{"compound": "IrIn2O6(100) slab", "space_group": "Pnnm, orthorhombic", "system": "d_slab = 10.0 Å", "method": "r2SCAN+D3(BJ)-ATM", "density of states within about 0.2 eV of the Fermi energy [states/eV per atom]": 0.585}
{"compound": "InB4Sb5", "space_group": "Cm", "method": "r²SCAN", "unit cell dimension a [Å]": 6.724, "lattice parameter b [Å]": 19.64, "c-axis length [Å]": 3.835}
{"compound": "HfSnGeSiO8", "space_group": "Imm2, orthorhombic", "method": "LAK", "volume per atom [A^3/atom]": 10.6}
{"compound": "Zr8Bi", "space_group": "I4/mmm, tetragonal", "system": "neutral zirconium-site vacancy (next to 1 Bi and 11 Zr), 27-atom supercell", "method": "r²SCAN", "average outward movement of the atoms coordinating the defect site [Å]": -0.009, "maximum host-atom displacement [Å]": 0.139}
{"compound": "Mg4PtPdGe2(11-20) slab", "space_group": "P-6m2, hexagonal", "system": "d_slab = 10.9 Å", "method": "r2SCAN+SOC", "E_vac − E_F [eV]": 4.19}
{"compound": "Ti2VSi3", "space_group": "Amm2", "system": "(010) surface, 9.3 Å film", "method": "r²SCAN", "mean nearest-neighbour distance [Å]": 2.515, "slab thickness between the outermost nuclei [Å]": 7.548, "shortest interatomic distance [Å]": 2.385}
{"compound": "titanium(II) chloride", "space_group": "C2/m, monoclinic", "system": "two-dimensional crystal, 1L", "method": "HSE06+D3", "mean nearest-neighbour distance [Å]": 2.433, "geometric thickness (center to center of the outermost atoms) [Å]": 3.516, "unit cell dimension a [Å]": 3.197, "lattice parameter b [Å]": 5.842}
{"compound": "As4O2Se3S", "space_group": "Cm, monoclinic", "method": "r2SCAN+D3(BJ)", "volume per atom [A^3/atom]": 20.3}
{"compound": "Hf3RhCu2", "system": "(110) surface slab, ~9 Å thick ({110} of the parent cubic lattice), outermost Cu replaced by Au", "method": "GGA-PBEsol", "density of states within about 0.2 eV of the Fermi energy [states/eV per atom]": 0.890}
{"compound": "TaNO", "space_group": "C2/m", "system": "(001) surface, 12.8 Å film", "method": "optB88-vdW", "ionization potential (IP) [eV]": 6.16}
{"compound": "KRuO3", "space_group": "R-3, rhombohedral", "system": "neutral ruthenium-site vacancy, 70-atom supercell, elemental reference states", "method": "HSE", "remark": "doubtful: it includes the strain energy of another functional's geometry", "formation energy [eV]": 4.66}
{"compound": "La2RuSi(11-20) slab", "space_group": "R3m, rhombohedral", "system": "d_slab = 4.2 Å", "method": "HSE", "remark": "doubtful: it includes the strain energy of another functional's geometry", "surface formation energy [J m⁻²]": 0.95}
{"compound": "BaCaRu3O10", "space_group": "Cm, monoclinic", "method": "HSE", "remark": "doubtful", "maximum spin magnetic moment on a single atom [μ_B]": 1.366}
{"compound": "Sc2Pt9Zn", "space_group": "P4/mmm, tetragonal", "system": "neutral scandium-site vacancy, 24-atom supercell, elemental reference states", "method": "HSE", "remark": "doubtful: it includes the strain energy of another functional's geometry", "formation energy [eV]": 6.19}
{"compound": "Ba2MgAu6Al", "system": "(11-20) film, about 10 Å thick (on the ordered crystal's own axes), with Cu for the outermost Au", "method": "GGA-PBEsol", "density of states within about 0.2 eV of the Fermi energy [states/eV per atom]": 0.458}
{"compound": "Cd4Zn2S5Se", "space_group": "P3m1, trigonal", "system": "antimony substituting for cadmium (site 1 of 4), site fraction 1/12", "method": "DFT-LDA", "remark": "doubtful: the moment doesn't fit the electron count, so bands are partly filled on this k-mesh", "net spin magnetisation per cell [μ_B]": 0.773, "maximum spin magnetic moment on a single atom [μ_B]": 0.160}